First-principles data

[PET-OMat-S (machine-learned potential)] Nb3In (space group Pm-3n), Hg substituting for In, 1 in 8: substitutional energy = 0.5 eV
[HSE12s] Sr2Mg5In3 (space group P-4m2), neutral Mg vacancy (site 4 of 4), 30-atom cell: D(E) averaged from about 0.4 eV below to about 0.4 eV above EF = 0.439 states/eV per atom
[CAM-B3LYP] α-Ga4GeO8: theoretical largest Eg near the Fermi energy = 7.460 eV, theoretical HOMO-LUMO energy gap ΔEHL = 7.460 eV
[PET-OMat-S (machine-learned potential)] cubic V4AlSe8 (space group F-43m, #216), (001)-oriented surface, 10.1 Å thick: surface energy γ = 0.2 J/m2